DFT results

IrAl3 (R-3m) by LDA => DOS near EF (about ±0.2 eV) 0.398 states/eV per atom
Co2NiSi6 (#139), (100) surface plane, slab thickness = 7.6 Å by PBE => DOS near EF (about ±0.2 eV) 0.537 states/eV per atom
CuS2Sb (#31) by PBE => DOS near EF (about ±0.2 eV) 0.101 states/eV per atom
CoRu (#10), (001) surface plane, slab thickness = 19.1 Å by PBE => DOS near EF (about ±0.2 eV) 1.455 states/eV per atom, spin polarization near the Fermi level -7.95 %, max. atomic spin moment ms 1.488 Bohr magnetons